According to SevenNet-l3i5 (machine-learned potential), Co4Pd (space group R-3m) has a Voigt–Reuss–Hill shear modulus of 73.21 GPa, a polycrystalline Young's modulus (Hill) of 195.2 GPa, an elastic modulus C11 of 327.1 GPa, an elastic modulus C12 of 143.4 GPa, an elastic modulus C13 of 116.6 GPa and an elastic modulus C33 of 350.1 GPa. At the r2SCAN+D3(BJ) level, a neutral F interstitial in La2H2Cl3I (space group P3m1) (32-atom cell, from the pure elements) shows a ΔE_f of -1.40 eV. According to DFT-PBEsol, Ti₄MnCo₅ (space group P4/mmm) has a K_0 of 185 GPa. At the DFT (LDA) level, a neutral V_Y center (site 3 of 3) in Y₂Se₃ (yttrium(III) selenide) (space group C2/m) (Y-rich environment, 30 atoms per supercell) (remark: doubtful: it includes the strain energy of another functional's geometry) shows a ΔE_f of 7.75 eV. According to DFT-PBEsol, Sr₄MoWO₈ (space group Cmmm) has a net magnetic moment μ of 0.08 Bohr magnetons per atom. At the DFT-HSE06 level, a (11-20)-oriented surface of LiSbO₃ (lithium antimonate) (space group R-3c) (film 7.8 angstroms in thickness) shows a surface energy γ of 1.59 J/m2. At the DFT-r2SCAN level, the Mg₂SeTe (11-20) surface (space group R3m) (film 19.7 angstroms in thickness) shows a surface energy γ of 0.39 J/m2. According to DFT-PBEsol, the TaRuFeAl (110) surface (space group F-43m) (film 4.2 angstroms in thickness) (remark: doubtful) has a surface energy γ of 2.77 J/m2. According to DFT-r2SCAN, an Au_Ta center (site 2 of 2) in 4Hb-tantalum diselenide (1/12 substitution) has a mean density of states in a window of roughly ±0.4 eV centred on E_F of 0.544 states/eV per atom. At the DFT-r2SCAN level, the (0001) surface of Ta4Mo (space group R-3m) (9.4 Å film) shows a surface energy γ of 3.45 J/m2. At the DFT-HSE06 level, Mg2NdSi2 (space group P4/mmm) shows a net magnetic moment μ of 0.60 Bohr magnetons per atom. At the r2SCAN+D3(BJ) level, Ca₂OCl₂ (space group P-3m1) shows an average volume per atom of 20.8 Å³ per atom.